According to r²SCAN, the Σ19 (532)[-111] symmetric tilt grain boundary in fcc Al has a min. Al-Al interatomic distance, d_min of 2.56 Å.